DFT results

Compound  Symmetry  Theory  Calculated G₀W₀ quasiparticle gap (excitonic effects neglected) [eV]
NaScSi2O6  C2/c  G0W0 from r2SCAN, before the exciton  8.70
BaSrZrSnO$_{6}$  F$\bar{4}$3m  G0W0 from r2SCAN, before the exciton  6.53
H$_{2}$SiO$_{2}$  P4$_{1}$2$_{1}$2  G0W0 from r2SCAN, before the exciton  11.07
Li5TiP3  Imm2  G0W0 from r2SCAN, before the exciton  2.18
BaB4O7  Pmn21  G0W0 from r2SCAN, before the exciton  10.13
antifluorite Rb2Se  Fm-3m  G0W0 from r2SCAN, before the exciton  3.69
Na3TaTe4  P-43m  G0W0 from r2SCAN, before the exciton  3.83
Ba$_{2}$TaO$_{3}$N  Cmcm  G0W0 from r2SCAN, before the exciton  2.26
K$_{4}$BeP$_{2}$  R$\bar{3}$m  G0W0 from r2SCAN, before the exciton  2.50
SrBePH  P4/nmm  G0W0 from r2SCAN, before the exciton  2.25
Cs$_{2}$SbBrCl$_{4}$  I4mm  G0W0 from r2SCAN, before the exciton  5.19
Li2WO4·H2O  P21  G0W0 from r2SCAN, before the exciton  8.39
LuYAl2O6  Pmn21  G0W0 from r2SCAN, before the exciton  8.70
K$_{2}$TlAc$_{3}$Se$_{6}$  C2/m  G0W0 from r2SCAN, before the exciton  3.53
Li$_{2}$H$_{2}$SeS  Pma2  G0W0 from r2SCAN, before the exciton  5.61
BaB$_{2}$S$_{2}$O$_{10}$  P3$_{2}$21  G0W0 from r2SCAN, before the exciton  9.64
Li$_{3}$AlP$_{2}$  Ibam  G0W0 from r2SCAN, before the exciton  2.94
Rb5LiO2S  P4/mmm  G0W0 from r2SCAN, before the exciton  2.66
Rb2Sn2O3  R-3m  G0W0 from r2SCAN, before the exciton  2.54
cubic antiperovskite Mg$_{3}$PN  -  G0W0 from r2SCAN, before the exciton  2.85
KLiZnS$_{2}$  I$\bar{4}$m2  G0W0 from r2SCAN, before the exciton  4.42
NaSr$_{2}$YSe$_{4}$  Cmmm  G0W0 from r2SCAN, before the exciton  3.76
wurtzite ZnS  P63mc  G0W0 from r2SCAN, before the exciton  3.75